First-principles data

formula; system; theory; remark; result
amorphous InGaZnO_x (In/Ga/Zn molar ratio 1/4/1); "O atom (bonded to 2 In, 1 Ga and 1 Zn; to 1 In, 1 Ga and 1 Zn without the defect; 3.81 Å from the defect) at an O vacancy holding one H (charge -1; as H on metal; the missing O was bonded to 1 In, 1 Ga and 1 Zn; nearest metals Zn at 2.2 Å, Ga at 2.2 Å, In at 2.5 Å, Ga at 2.8 Å and Zn at 3.1 Å)"; r2SCAN; "such values missed their lab check; a learned potential made the glass; it may ionize in a larger cell; metals trap two of the electrons, and in HSE06 such forms are almost never as stable as charge +1"; "nuclear quadrupole coupling constant C_Q of ¹⁷O -4.21 MHz; ηQ 0.53"
amorphous Ga2O3; "O atom (bonded to 3 Ga; 2.90 Å from the defect) at an O vacancy holding one H (charge -1; as H on metal; the missing O was bonded to 3 Ga; nearest metals Ga at 2.0 Å, Ga at 2.0 Å, Ga at 2.6 Å, Ga at 2.7 Å and Ga at 3.0 Å)"; HSE06 on r²SCAN geometries; "such values missed their lab check; a learned potential made the glass; metals trap two of the electrons"; nuclear quadrupole coupling constant C_Q of ¹⁷O 4.29 MHz
amorphous indium-gallium oxide (1:5 In:Ga); "O atom (bonded to 3 Ga; to 2 Ga without the defect; 3.54 Å from the defect) at interstitial H (charge -1; as a hydroxyl; nearest metals Ga at 2.5 Å, Ga at 2.6 Å, Ga at 2.8 Å, Ga at 3.0 Å and Ga at 3.2 Å)"; HSE06 on r²SCAN geometries; "such values missed their lab check; a learned potential made the glass; metals trap two of the electrons, and in HSE06 such forms are almost never as stable as charge +1; includes a lasting rearrangement of the glass"; nuclear quadrupole coupling constant C_Q of ¹⁷O 3.29 MHz
amorphous indium-zinc oxide (1:5 In:Zn); O atom (bonded to 4 Zn at 1.91 to 2.11 Å), sample 4, generated by quenching, no defect introduced; HSE06 on r²SCAN geometries; "such values missed their lab check; a learned potential made the glass"; nuclear quadrupole coupling constant C_Q of ¹⁷O 3.91 MHz
amorphous In-Ga oxide (In:Ga = 2:1); "O atom (bonded to 2 In and 2 Ga; 2.51 Å from the defect) at interstitial H (charge -1; as H on metal; nearest metals In at 1.9 Å, In at 2.0 Å, In at 2.3 Å, Ga at 3.2 Å and In at 3.3 Å)"; r2SCAN; "such values missed their lab check; a learned potential made the glass; usually not the lowest form at this charge"; "nuclear quadrupole coupling constant C_Q of ¹⁷O -1.80 MHz; ηQ 0.76"
amorphous InGaZnO_x (In/Ga/Zn molar ratio 2/1/3); "O atom (bonded to 2 In and 2 Zn; to 2 In and 1 Zn without the defect; 3.45 Å from the defect) at interstitial H (charge -1; as H on metal; nearest metals Ga at 1.6 Å, In at 2.1 Å, In at 2.9 Å, Zn at 3.4 Å and Ga at 3.7 Å)"; r2SCAN; "such values missed their lab check; a learned potential made the glass; usually not the lowest form at this charge; includes a lasting rearrangement of the glass; the sign means little, as η is near 1"; "nuclear quadrupole coupling constant C_Q of ¹⁷O -2.71 MHz; ηQ 0.99"
amorphous In-Ga-Zn oxide (In:Ga:Zn = 10:1:1); "O atom (bonded to 2 In and 1 Ga; 3.84 Å from the defect) at an O vacancy holding one H (charge -1; as H on metal; the missing O was bonded to 4 In; nearest metals In at 2.0 Å, In at 2.4 Å, Zn at 2.6 Å, In at 2.8 Å and In at 2.8 Å)"; HSE06 on r²SCAN geometries; "such values missed their lab check; a learned potential made the glass; it may ionize in a larger cell; metals trap two of the electrons, and in HSE06 such forms are almost never as stable as charge +1; includes a lasting rearrangement of the glass"; nuclear quadrupole coupling constant C_Q of ¹⁷O 5.43 MHz
amorphous indium-gallium oxide (1:2 In:Ga); "O atom (bonded to 1 In and 2 Ga; 2.69 Å from the defect) at interstitial H (charge -1; as H on metal; nearest metals In at 1.8 Å, Ga at 1.9 Å, Ga at 2.6 Å, In at 2.7 Å and Ga at 3.2 Å)"; LAK on r²SCAN geometries; "such values missed their lab check; a learned potential made the glass; usually not the lowest form at this charge"; nuclear quadrupole coupling constant C_Q of ¹⁷O 4.94 MHz
amorphous InGaZnO_x (In/Ga/Zn molar ratio 2/3/1); "O atom (bonded to 2 In, 1 Ga and 1 Zn; 2.87 Å from the defect) at an O vacancy (charge +2; the missing O was bonded to 2 In, 1 Ga and 1 Zn; nearest metals In at 2.3 Å, Zn at 2.3 Å, In at 2.9 Å, Ga at 2.9 Å and Ga at 3.4 Å)"; r2SCAN; "such values missed their lab check; a learned potential made the glass"; "nuclear quadrupole coupling constant C_Q of ¹⁷O 3.27 MHz; ηQ 0.59"
amorphous In-Ga-Zn oxide (In:Ga:Zn = 1:1:2); "O atom (bonded to 2 Ga and 1 Zn; to 1 Ga and 2 Zn without the defect; 3.23 Å from the defect) at an O vacancy with one H 2.2 Å away (charge -1; as H on metal; the missing O was bonded to 2 Ga and 1 Zn; the metals nearest to the vacant site are Ga at 1.6 Å, Zn at 1.7 Å, Ga at 2.7 Å, Zn at 3.1 Å and Zn at 3.2 Å)"; r2SCAN; "such values missed their lab check; a learned potential made the glass; metals trap two of the electrons, and in HSE06 such forms are almost never as stable as charge +1; includes a lasting rearrangement of the glass"; "nuclear quadrupole coupling constant C_Q of ¹⁷O 5.67 MHz; ηQ 0.48"
amorphous indium-zinc oxide (1:2 In:Zn); "O atom (bonded to 1 In and 3 Zn; 3.86 Å from the defect) at interstitial H (charge -1; as a hydroxyl; nearest metals Zn at 2.2 Å, Zn at 2.2 Å, Zn at 2.6 Å, In at 2.7 Å and In at 2.9 Å)"; LAK on r²SCAN geometries; "such values missed their lab check; a learned potential made the glass; it may ionize in a larger cell; metals trap two of the electrons, and in HSE06 such forms are almost never as stable as charge +1"; nuclear quadrupole coupling constant C_Q of ¹⁷O -1.10 MHz
amorphous gallium-zinc oxide (1:1 Ga:Zn); "O atom (bonded to 1 Ga and 3 Zn; 3.34 Å from the defect) (the higher in coupling of 2 such) at interstitial H (charge -1; as a hydroxyl; nearest metals Zn at 2.4 Å, Ga at 2.4 Å, Zn at 2.4 Å, Zn at 2.6 Å and Ga at 3.2 Å)"; r2SCAN; "such values missed their lab check; a learned potential made the glass; metals trap two of the electrons; includes a lasting rearrangement of the glass; the sign means little, as η is near 1"; "nuclear quadrupole coupling constant C_Q of ¹⁷O -2.04 MHz; ηQ 0.99"
amorphous gallium-zinc oxide (2:1 Ga:Zn); "O atom (bonded to 3 Ga; 1.66 Å from the defect) at an O vacancy with one H 3.4 Å away (charge +1; as H on metal; the missing O was bonded to 2 Ga and 1 Zn; the metals nearest to the vacant site are Ga at 1.7 Å, Ga at 2.0 Å, Zn at 2.1 Å, Ga at 3.3 Å and Zn at 3.4 Å)"; r2SCAN; "such values missed their lab check; a learned potential made the glass"; "nuclear quadrupole coupling constant C_Q of ¹⁷O 7.17 MHz; ηQ 0.03"
amorphous phase of InGaZnO4 (3 K/ps quench); O atom (bonded to 1 In, 1 Ga and 1 Zn at 1.80 to 2.12 Å), sample 6, generated by quenching, no defect introduced; HSE06 on r²SCAN geometries; "such values missed their lab check; a learned potential made the glass"; nuclear quadrupole coupling constant C_Q of ¹⁷O 4.93 MHz
amorphous InGaZnO_x (In/Ga/Zn molar ratio 1/2/1); "O atom (bonded to 3 Ga and 1 Zn; 2.72 Å from the defect) at an O vacancy holding two H (charge 0; as two H on metals; the missing O was bonded to 2 Ga and 1 Zn; nearest metals Ga at 1.7 Å, Zn at 2.6 Å, Ga at 2.6 Å, Ga at 3.1 Å and Ga at 3.1 Å)"; HSE06 on r²SCAN geometries; "such values missed their lab check; a learned potential made the glass; includes a lasting rearrangement of the glass"; nuclear quadrupole coupling constant C_Q of ¹⁷O 4.13 MHz
amorphous indium-gallium oxide (1:1 In:Ga); "O atom (bonded to 2 In and 2 Ga; 2.88 Å from the defect) at an O vacancy (charge +2; the missing O was bonded to 3 Ga; nearest metals Ga at 2.0 Å, Ga at 2.2 Å, Ga at 2.3 Å, Ga at 3.2 Å and In at 3.5 Å)"; LAK on r²SCAN geometries; "such values missed their lab check; a learned potential made the glass"; nuclear quadrupole coupling constant C_Q of ¹⁷O 3.19 MHz